orthorhombic Ca-Cu-Al compound Ca2CuAl2 [#71] by r²SCAN => G 34.4 GPa, Young's modulus 83.6 GPa, Poisson ratio 0.22, crystallographic density D_x 2.86 g/cm^3, bulk modulus 48.7 GPa, universal anisotropy factor A_U 0.94
rhombohedral Ba-Sr-In compound Ba4SrIn2 [#166] by r²SCAN => G 8.3 GPa, Young's modulus 21.4 GPa, Poisson ratio 0.29, crystallographic density D_x 4.55 g/cm^3, bulk modulus 16.9 GPa, universal anisotropy factor A_U 1.0
tetragonal vanadium tungsten oxide (V2WO6) [#136] by r2SCAN+U => G 99.8 GPa, Young's modulus 261 GPa, Poisson ratio 0.31, crystallographic density D_x 6.61 g/cm^3, bulk modulus 226 GPa, universal anisotropy factor A_U 1.4 [experiment: density 6.64 g/cm³ (trirutile, powder, X-ray density)]
tetragonal Ni-Zn-Al compound Ni6ZnAl [#123] by r²SCAN => G 89.3 GPa, Young's modulus 233 GPa, Poisson ratio 0.30, crystallographic density D_x 8.39 g/cm^3, bulk modulus 198 GPa, universal anisotropy factor A_U 1.7
rhombohedral ordered Hf0.25Zr0.75S2 [#166] by r2SCAN+rVV10 => G 19.7 GPa, Young's modulus 50.0 GPa, Poisson ratio 0.27, crystallographic density D_x 4.21 g/cm^3, bulk modulus 26.9 GPa, universal anisotropy factor A_U 14
monoclinic barium gallium tin sulfide (BaGa2SnS6) [#15] by r2SCAN+rVV10 => G 21.6 GPa, Young's modulus 57.0 GPa, Poisson ratio 0.32, crystallographic density D_x 4.12 g/cm^3, bulk modulus 52.7 GPa, universal anisotropy factor A_U 1.2
Ca12AgZn6 [Im-3] by r²SCAN => G 10.3 GPa, Young's modulus 27.1 GPa, Poisson ratio 0.32, crystallographic density D_x 2.83 g/cm^3, bulk modulus 25.1 GPa, universal anisotropy factor A_U 0.03
tetragonal KBS2O8 [#130] by r²SCAN => G 19.7 GPa, Young's modulus 47.6 GPa, Poisson ratio 0.21, crystallographic density D_x 2.67 g/cm^3, bulk modulus 25.5 GPa, universal anisotropy factor A_U 0.58
orthorhombic Nb-Ni-Rh compound NbNi2Rh [#59] by r²SCAN => G 94.9 GPa, Young's modulus 252 GPa, Poisson ratio 0.33, crystallographic density D_x 10.1 g/cm^3, bulk modulus 242 GPa, universal anisotropy factor A_U 0.11
RhIrO4 [Cmmm] by r²SCAN => G 107 GPa, Young's modulus 284 GPa, Poisson ratio 0.33, crystallographic density D_x 9.46 g/cm^3, bulk modulus 272 GPa, universal anisotropy factor A_U 3.1
hexagonal Sc-Ga compound Sc2Ga [#194] by r²SCAN => G 46.0 GPa, Young's modulus 115 GPa, Poisson ratio 0.25, crystallographic density D_x 4.34 g/cm^3, bulk modulus 77.0 GPa, universal anisotropy factor A_U 0.51
Zr2NiRuBi2 [I-42d] by r²SCAN => G 60.6 GPa, Young's modulus 157 GPa, Poisson ratio 0.29, crystallographic density D_x 9.96 g/cm^3, bulk modulus 127 GPa, universal anisotropy factor A_U 0.08
Y6Bi3SbAs2 [C2/m] by r2SCAN+rVV10 => G 42.8 GPa, Young's modulus 106 GPa, Poisson ratio 0.24, crystallographic density D_x 6.95 g/cm^3, bulk modulus 68.1 GPa, universal anisotropy factor A_U 0.93
tetragonal Ca-Mg-Au compound CaMg4Au2 [#136] by r²SCAN => G 21.2 GPa, Young's modulus 56.4 GPa, Poisson ratio 0.33, crystallographic density D_x 5.75 g/cm^3, bulk modulus 54.6 GPa, universal anisotropy factor A_U 2.0
Y3NiPt2Sn3 [P-62m] by r²SCAN => G 59.1 GPa, Young's modulus 151 GPa, Poisson ratio 0.28, crystallographic density D_x 9.43 g/cm^3, bulk modulus 112 GPa, universal anisotropy factor A_U 0.15
orthorhombic scandium molybdenum silicide (Sc2Mo4Si5) [#72] by r²SCAN => G 117 GPa, Young's modulus 290 GPa, Poisson ratio 0.25, crystallographic density D_x 6.11 g/cm^3, bulk modulus 190 GPa, universal anisotropy factor A_U 0.16